DFT results

InGaZnO4 in the amorphous phase, nearest metal to an H on metal at interstitial H (charge -1) by r2SCAN ΔSCF (remark: not checked against measurements; a learned potential made the glass; without the cell's charged background, about 0.2 eV higher per unit of positive charge; some sites include a lasting rearrangement of the glass; most sites probably have a lower form) -> minimum Zn 2p core-level binding-energy shift over 30 Zn sites (relative to the Zn mean in the defect-free film) -0.56 eV, Zn 2p core-level shift (CLS) from the mean Zn 2p BE of the defect-free film, maximum across the 30 sites that are Zn 0.52 eV, chemical shift of the Zn 2p binding energy with respect to its average in the defect-free film, averaged over the 18 Zn atoms bound to 3 O and 1 H 0.03 eV, chemical shift of the Zn 2p binding energy with respect to its average in the defect-free film, averaged over the 12 Zn atoms bound to 4 O and 1 H -0.15 eV